Computed values

Rb₂AgNbO₄ [#121] by HSE06 hybrid DFT -> average volume per atom 21.0 A^3/atom